Simulation summary

With HSEsol, we obtain for Pd$_{Au}$ (next to 6 Al) in orthorhombic Sr$_2$Au$_5$Al$_5$ intermetallic (space group #47) (1-in-10 replacement) a density of states within about 0.4 eV of the Fermi level of 0.331 states/eV per atom. Calculations on monoclinic MgAg$_8$Sn$_2$ intermetallic (space group #12) with BEEF-vdW yield a density of states within about 0.4 eV of the Fermi level of 0.279 states/eV per atom.